DFT results

## GaPdY (space group #189), -0.8% isotropic strain within the (0001) plane
r²SCAN results
a-axis length: 7.277 Å
cell length c: 3.816 Å
theoretical density: 7.546 g cm⁻³
⟨d_NN⟩: 2.763 Å
minimum first-shell distance around Y: 2.913 Å
largest Y–ligand distance in the first coordination shell: 3.228 Å

## Ti2SrBaO6 (space group #123), cell parameters taken from BaSrZr2O6
r²SCAN results
remark: doubtful
CBM effective mass: 0.73 mₑ